Within optB86b-vdW, tetragonal Ti2Pt2NiCuAl2 (space group P-4m2, #115) is found to have a near-Fermi-level density of states (DOS, window half-width ≈ 0.2 eV) of 0.657 states/eV per atom.

Within r2SCAN, rhombohedral CaCu2Sn intermetallic (space group R-3m, #166) is found to have a cell volume per atom of 20.7 Å³/atom.

Within MS1, rhombohedral NaLi2BiBr6 (sodium lithium bismuth bromide) (space group R-3, #148) is found to have an orientationally averaged effective hole mass (harmonic average) of 2.766 m₀.

Within PBE0, orthorhombic BaSrHgP2 (barium strontium mercury phosphide) (space group Cmc21, #36) is found to have a Debye temperature from elastic constants of 239.7 K.

Within r2SCAN, monoclinic Al2SSe2 (space group C2/m, #12) (remark: doubtful) is found to have an orientationally averaged effective hole mass (harmonic average) of 0.650 m₀.

tetragonal Ca4SbAs (space group P4/mmm, #123) was studied in AM05, where its near-Fermi-level density of states (DOS, window half-width ≈ 0.2 eV) equals 0.596 states/eV per atom.

Ir4Cu3 (space group R3) (at 10 GPa) was studied in r2SCAN (remark: without LO-TO splitting), where its top zone-centre optical mode equals 238 1/cm.

hexagonal Sc4SnN2Se (space group P-6m2, #187) (fixed Sc4SnC2Se cell) was studied in r2SCAN (remark: doubtful), where its 300 K lattice-scattering resistivity along c equals 615.2 micro-ohm cm.